First-principles data

According to r2SCAN, LaMn4Si2 [Cmmm, no. 65] has a N_5d(EF) of La in states/(eV·La atom) of 0.83, a N_4f(EF) of La in states/(eV·La atom) of 0.059, a N_3d(EF) of Mn in states/(eV·Mn atom) of 0.46 and a N_3p(EF) of Si in states/(eV·Si atom) of 0.15.

According to r2SCAN, Ba2Sr [Cm, no. 8] has a N_5d(EF) of Ba in states/(eV·Ba atom) of 0.38 and a N_4d(EF) of Sr in states/(eV·Sr atom) of 0.25.